Calculated properties

orthorhombic Cu₃Al (space group No. 65), keeping the NiCu₃ lattice by r²SCAN => density of states within about 0.2 eV of the Fermi energy 0.268 states/eV per atom, ⟨v_F⟩ 9.091 10⁵ m/s, Drude plasma energy ħω_p averaged over directions 8.214 eV, orientation-averaged ρλ product 7.831 10⁻¹⁶ Ω m²
cubic AlIrTaLi (space group No. 216) by PET-OMat-S (machine-learned potential) (remark: without LO-TO splitting) => highest-frequency Γ mode without LO–TO splitting 444 cm-1
HfNi2P2 (space group I4/mmm) by MACE-MPA-0 (machine-learned potential) => K_0 188 GPa
cubic Cd₄PdY (space group No. 216), keeping the YPdAu₄ lattice by LDA => density of states within about 0.2 eV of the Fermi energy 0.662 states/eV per atom
trigonal CuAgPt (space group No. 156) by r²SCAN => density of states within about 0.2 eV of the Fermi energy 0.342 states/eV per atom, ⟨v_F⟩ 8.848 10⁵ m/s, Drude plasma energy ħω_p averaged over directions 7.078 eV, basal-plane Drude plasma energy ħω_p 7.593 eV, Drude plasma energy ħω_p along the c axis 5.916 eV, orientation-averaged ρλ product 9.107 10⁻¹⁶ Ω m²
monoclinic InPt₂F₈ (space group No. 12), +1% biaxial strain parallel to (010) by HSE06 => calculated band gap 0.00 eV
monoclinic La₃NOS₂ (space group No. 12) by SevenNet-0 (machine-learned potential) => formation energy -2.41 eV atom⁻¹
tetragonal AlFeGe (space group No. 129), [110], [001] shear strain component = +2.25% by PBEsol => min. optical phonon freq. at Γ (imag. as negative) 151.9 cm-1